crystal	case	functional	remark	Hill bulk modulus [GPa]	Hill shear modulus [GPa]
polar o-HfO2 with 3.12% of the cations replaced by Mg and 1.56% of the O sites left vacant as compensation	stress-free, one quasi-random Hf31MgO63 cell	r2SCAN+rVV10	not checked against measurements	222	114
tetragonal (P42/nmc) HfO2:Er with Er at a cation-site fraction of 12.5% and compensating V_O at an O-site fraction of 3.12%	stress-free, one quasi-random Hf28Er4O62 cell	r2SCAN+rVV10	not checked against measurements; the tetragonal cell is distorted, and is tetragonal only on average	211	54